Calculated properties

formula	space group	theory	remark	ω_max(Γ) of the simulation cell [1/cm]
Cs2LiNaSeTe	I212121	BEEF-vdW	doubtful: the result may have an error that comes from the set-up or the analysis	390.4
Ga8N	I4/mmm	SevenNet-0 (machine-learned potential)	-	175.4